Computed values

monoclinic LaHfF$_{7}$ in P2$_{1}$
functional: r2SCAN
C$_{44}$: 17.9 GPa
C$_{55}$: 18.0 GPa
C$_{66}$: 62.5 GPa
C$_{15}$: 5.1 GPa
C$_{25}$: 8.4 GPa
C$_{35}$: -6.9 GPa

Ba3Ga2Ge4O14 in P321
functional: r2SCAN
C$_{11}$: 175 GPa
C$_{12}$: 79.0 GPa
C$_{13}$: 78.4 GPa
C$_{33}$: 177 GPa
C$_{44}$: 62.3 GPa
C$_{14}$: -10.9 GPa

monoclinic Ge$_{2}$Ta$_{2}$O$_{8}$(SO$_{4}$) in Cc
functional: r2SCAN
C$_{44}$: 34.2 GPa
C$_{55}$: 34.9 GPa
C$_{66}$: 44.5 GPa
C$_{15}$: -7.5 GPa
C$_{25}$: -17.6 GPa
C$_{35}$: -13.0 GPa

orthorhombic MgV$_{2}$O$_{6}$ in Amm2
functional: r2SCAN
C$_{44}$: 8.9 GPa
C$_{55}$: 5.7 GPa
C$_{66}$: 21.3 GPa

tetragonal CuGa$_{5}$S$_{8}$ in P$\bar{4}$2m
functional: r2SCAN
C$_{11}$: 81.9 GPa
C$_{12}$: 47.9 GPa
C$_{13}$: 35.4 GPa
C$_{33}$: 76.6 GPa
C$_{44}$: 39.8 GPa
C$_{66}$: 55.3 GPa

cubic Y$_{2}$(CO$_{3}$)$_{3}$ in I2$_{1}$3
functional: r2SCAN
C$_{11}$: 152 GPa
C$_{12}$: 28.8 GPa
C$_{44}$: 19.2 GPa

tetragonal ordered Ge$_{0.5}$Si$_{0.5}$S$_{2}$ in I$\bar{4}$
functional: r2SCAN
C$_{11}$: 51.9 GPa
C$_{12}$: -1.4 GPa
C$_{13}$: 26.7 GPa
C$_{33}$: 49.3 GPa
C$_{44}$: 31.8 GPa
C$_{66}$: 14.6 GPa

AgMgP2O7 in C2
functional: r2SCAN and HSE06
C$_{11}$: 180 GPa
C$_{12}$: 54.3 GPa
C$_{13}$: 78.2 GPa
C$_{22}$: 211 GPa
C$_{23}$: 110 GPa
C$_{33}$: 190 GPa